crystal & symmetry & case & method & remark & average P–Si bond length over 2 bonds to the defect P [Å] \\
\hline
alpha-quartz SiO$_2$ & P3$_2$21 & substitutional P on the O site (PO), charge state +1, C1 symmetry & RPBE at r2SCAN's lattice & the ground state's spin is unsure & 2.216 \\